Calculated properties

DFT-r2SCAN predicts that a C dangling bond (backed by three Si) with P in place of the C near the interface of SiO2 on the polar faces of 4H-SiC (1.0 Å into the 4H-SiC from interface 2, the C face, (000-1), of 4H-SiC against SiO2) (remark: one site in one model; shallow levels aren't counted) has a stable charge state q for all Fermi levels in the 4H-SiC gap of 0.00 e.